Computed values

Within r²SCAN+U, MnGaCrO5 (Cc) is found to have a crystal density of 5.42 g/cm3.